First-principles data

| crystal | case | functional | remark | result |
|---|---|---|---|---|
| zinc-blende gallium antimonide | vacancy-Si pair (V_Sb–Si_Sb), net charge 0 e | r2SCAN | - | net Bader charge of one gallium atom located 4.4 Å from the centre of the defect 0.27 e; net Bader charge of one antimony atom located 4.8 Å from the centre of the defect -0.32 e; net Bader charge of one antimony atom located 4.9 Å from the centre of the defect -0.32 e; net Bader charge of one antimony atom located 5.5 Å from the centre of the defect -0.29 e; net Bader charge of one antimony atom located 5.6 Å from the centre of the defect -0.31 e; Sb Bader charge averaged over 2 atoms located 5.7 Å from the center of the defect -0.32 e |
| amorphous In-Ga-Zn-O (In:Ga:Zn = 5:1:6) | O atom (bonded to 2 In and 2 Zn; 3.92 Å from the defect) at interstitial H (charge -1; as H on metal; nearest metals Zn at 1.7 Å, In at 1.9 Å, Zn at 2.2 Å, Zn at 3.3 Å and In at 3.5 Å) | r2SCAN | such values missed their lab check; a learned potential made the glass; usually not the lowest form at this charge | ¹⁷O QCC (C_Q) -3.16 MHz; quadrupolar asymmetry 0.44 |